r²SCAN molecular dynamics run on a-InGaZnO4 dosed with 1.7 HBr per nm², starting from the bare surface, recoil ejection of Br from the surface, single recoil event of 4.917 eV, Br knocked outward at 0° to the surface normal, starting 0.52 Å below the highest atom, 1 Br-Ga bond to the substrate, 1.16 nm² supercell at 0 K (remark: a learned potential made the glass) finished: rise of the Br (at 16.3 fs) = 0.54 Å, rise of the Br (at 32.8 fs) = 1.03 Å, rise of the Br (at 52.3 fs) = 1.52 Å, rise of the Br (at 76.3 fs) = 2.03 Å, rise of the Br (at 104.8 fs) = 2.52 Å, rise of the Br (at 139.3 fs) = 3.02 Å